Computed values

## YGaSe2 [R-3m, #166], (11-20) facet, t_film = 10.1 Å
WC results
EA: 3.3 eV

## Li4SrBi2 [R-3m, #166], (10-10) facet, t_film = 6.9 Å
rev-vdW-DF2 results
EA: 3.3 eV